Calculated properties

At the transition-state theory on rev-vdW-DF2//r²SCAN+rVV10 level, the etch step *RuCl + *Cl → RuCl2(g) (the Ru is an adatom, and takes Cl from the terrace) on RuAl(110) with 6.0 Cl per square nanometre adsorbed on its terrace (simulation cell with a 1.00 nm² cross-section parallel to the surface) (remark: not checked against measurements; its electronic state is in doubt; r2SCAN+rVV10's magnetism here may be an artefact; the products lie above the transition state) shows a log10 k for crossing the barrier at 25 °C (k in s⁻¹) of 0.7, a log10 k for crossing the barrier at 250 °C (k in s⁻¹) of 5.8 and a log10 k for crossing the barrier at 600 °C (k in s⁻¹) of 8.6.

According to transition-state theory on rev-vdW-DF2//r²SCAN+rVV10, the reaction WCl5 → WCl4* + Cl* (dissociative adsorption) on bare Al(111) facet (cell cross-section 1.10 nm² parallel to the surface) (remark: r2SCAN+rVV10 missed its lab check on barriers) has a log10 of the rate coefficient in s⁻¹ for crossing the barrier out of the adsorbed state at 100 °C of 10.3, a log10 of the rate coefficient in s⁻¹ for crossing the barrier out of the adsorbed state at 200 °C of 10.9, a log10 of the rate coefficient in s⁻¹ for crossing the barrier out of the adsorbed state at 300 °C of 11.3 and a log10 of the rate coefficient in s⁻¹ for crossing the barrier out of the adsorbed state at 400 °C of 11.5.

According to transition-state theory on r²SCAN+rVV10, the etch step *Ru + *O → RuO(g) (the Ru is an adatom, and takes O from the terrace) on Ru(10-10) bearing 1.1 terrace O per nm² (simulation cell with a 0.92 nm² cross-section parallel to the surface) (remark: not checked against measurements; a structure isn't fully relaxed; its electronic state is in doubt; r2SCAN+rVV10's magnetism here may be an artefact; the products lie above the transition state) has a log10 k for crossing the barrier at 25 °C (k in s⁻¹) of 0.3, a log10 k for crossing the barrier at 250 °C (k in s⁻¹) of 5.8 and a log10 k for crossing the barrier at 600 °C (k in s⁻¹) of 8.7.

According to transition-state theory on r²SCAN+rVV10, the reaction CoCp(CO)2 → Co(C5H5)(CO)* + CO* (dissociative adsorption) on bare Pt(111) facet (cell cross-section 1.07 nm² parallel to the surface) (remark: this method missed its lab check on barriers; a structure isn't fully relaxed; its electronic state is in doubt) has a log10 of the rate coefficient in s⁻¹ for crossing the barrier out of the adsorbed state at 100 °C of 9.4, a log10 of the rate coefficient in s⁻¹ for crossing the barrier out of the adsorbed state at 200 °C of 10.1, a log10 of the rate coefficient in s⁻¹ for crossing the barrier out of the adsorbed state at 300 °C of 10.6 and a log10 of the rate coefficient in s⁻¹ for crossing the barrier out of the adsorbed state at 400 °C of 11.0.

At the transition-state theory on rev-vdW-DF2//r²SCAN+rVV10 level, the reaction InMe3 → InMe2* + Me* (dissociative adsorption) on uncovered (10-10) face of ZnO in the wurtzite structure (cell cross-section 1.34 nm² parallel to the surface) (remark: r2SCAN+rVV10 missed its lab check on barriers; a lower path may exist) shows a log10 of the rate coefficient in s⁻¹ for crossing the barrier out of the adsorbed state at 100 °C of 3.6, a log10 of the rate coefficient in s⁻¹ for crossing the barrier out of the adsorbed state at 200 °C of 5.4, a log10 of the rate coefficient in s⁻¹ for crossing the barrier out of the adsorbed state at 300 °C of 6.5 and a log10 of the rate coefficient in s⁻¹ for crossing the barrier out of the adsorbed state at 400 °C of 7.3.

At the transition-state theory on HSE06-D3(BJ)//r²SCAN+rVV10 with a ωB97M-V cluster correction level, the etch step (*Si)3Si(OH) + HCl(g) → (*Si)3SiCl + H2O(g) (HCl replacing OH) on silicon (111) with a full monolayer of OH, one on each top-layer atom (computational cell spanning 1.15 nm² in the surface plane) (remark: r2SCAN+rVV10 missed its lab check on barriers; a higher saddle may lie on the way; the saddle covers only a later part of the step) shows a common logarithm of the rate coefficient in s⁻¹ for crossing the barrier from the adsorbed state at 25 °C of 2.2, a common logarithm of the rate coefficient in s⁻¹ for crossing the barrier from the adsorbed state at 250 °C of 6.8 and a common logarithm of the rate coefficient in s⁻¹ for crossing the barrier from the adsorbed state at 600 °C of 9.2.

At the transition-state theory on ωB97M-V//r²SCAN+rVV10 level, the reaction PH2C(CH3)3(g) → PHC(CH3)3* + H* (dissociative adsorption; PHC(CH3)3 goes to the In atom and H to the P atom) at two bonded surface atoms (bare In and bare P) on clean InP(111)A-2×2 (1.80 nm² cell) (remark: r2SCAN+rVV10 missed its lab check on barriers) shows a log10 of the rate coefficient in s⁻¹ for crossing the barrier out of the adsorbed state at 400 °C of 2.7, a log10 of the rate coefficient in s⁻¹ for crossing the barrier out of the adsorbed state at 550 °C of 4.5 and a log10 of the rate coefficient in s⁻¹ for crossing the barrier out of the adsorbed state at 700 °C of 5.8.

At the transition-state theory on HSE06-D3(BJ)//r²SCAN+rVV10 level, the etch step (*O)3Si(OH) + HCl(g) + H2O(g) → (*O)3SiCl + H2O(g) + H2O(g) (HCl replacing OH, with H2O as the proton's relay) on amorphous SiO<sub>2</sub> (4.1 OH/nm²) (1.45 nm² cell, Si site starting with 1.59, 1.61, 1.64 and 1.65 Å bonds to O) (remark: r2SCAN+rVV10 missed its lab check on barriers; a higher saddle may lie on the way; one patch of a glass that a learned potential made; one site of one small amorphous model; the products lie above the transition state; the saddle covers only a later part of the step; the surface is metastable, as it has a lower form) shows a log10 of the unimolecular rate constant in s⁻¹ at 25 °C, adsorbed state to transition state of -9.3, a log10 of the unimolecular rate constant in s⁻¹ at 250 °C, adsorbed state to transition state of -0.1 and a log10 of the unimolecular rate constant in s⁻¹ at 600 °C, adsorbed state to transition state of 4.7.